Formula & Case & Method & Defect bond length d_C-B (shortest) [Å] & net spin magnetic moment [μB] \\
\hline
c-boron nitride & $\mathrm{C_{N}}$–$\mathrm{V_{N}}$ complex, charge +1, Cs symmetry & r²SCAN & 1.491 & 1 \\